Calculated properties

When the [11$\bar{2}$]-oriented open step on the nitrogen-terminated (111) face of TiN (Fm$\bar{3}$m) (1 ML high, unreconstructed) is calculated with RPBE on rescaled PBEsol geometries (remark: not checked against measurements; a single point with large forces left, so relaxing it would change the energy; may include a rearrangement that the flat terrace's cell can't make; the unreconstructed terrace may be unstable against steps; fitted to a few narrow terraces), the step-step interaction coefficient A (energy per unit length A/w², terrace width w) is 3010 meV Å.
We ran LDA on rescaled PBEsol geometries on the densely packed step exposing a triangular microfacet (step B) on the (111) facet of Cu (Fm$\bar{3}$m) (1 ML high, unreconstructed) (remark: not checked against measurements; fitted to a few narrow terraces) and found that its step-step interaction coefficient A (energy per unit length A/w², terrace width w) is 197 meV Å.